DFT results

1. BiPd6Pt (#123): r2SCAN meta-GGA interband ε2 (0.5 eV) 138, interband ε2 (0.75 eV) 84, interband ε2 (1 eV) 47, interband ε2 (1.25 eV) 34, interband ε2 (1.5 eV) 29, interband ε2 (2 eV) 21
2. CsGaI3Li (#11): r²SCAN+rVV10 electrons per atom (filled shells, Cs 5p) 6.0, band centre from the valence band top (filled shells, Cs 5p) -8.14 eV, electrons per atom (filled shells, Ga 4s) 2.0, band centre from the valence band top (filled shells, Ga 4s) -3.22 eV, electrons per atom (filled shells, Ga 4p) 1.1, electrons per atom (filled shells, I 5p) 5.5